Within HSE06-D3(BJ)//r2SCAN+rVV10, the etch step (*O)3ZrF + HF(g) + H2O(g) → (*O)2ZrF2···*OH + H2O(g) (HF adding across the Zr-O back bond, with H2O as the proton's relay; Zr in place of the reacting Si atom) on SiO2(101) surface in the α-cristobalite phase with a silanol number of 4.9 OH/nm² (single silanols) (lateral cell size: 1.63 nm²) (remark: not checked against measurements) is found to have a ΔE_rxn with reactants and products at infinite separation of -0.89 eV, a reaction energy E_rxn (separated reactants to separated products, best of the sites sampled) of -1.24 eV and an E(adsorbed products) − E(separated reactants) of -1.70 eV.